{"compound": "rhombohedral SbI3 (antimony triiodide)", "space_group": "#148", "system": "at the lattice parameters of AsI3", "method": "r2SCAN+D3(BJ)", "remark": "doubtful", "average distance from the Sb site to its 6 nearest neighbors [Å]": 3.009}
{"compound": "monoclinic Sb4S3Te3", "space_group": "#10", "method": "PBE+D3(BJ)", "average distance from the Sb site to its 6 nearest neighbors [Å]": 2.929}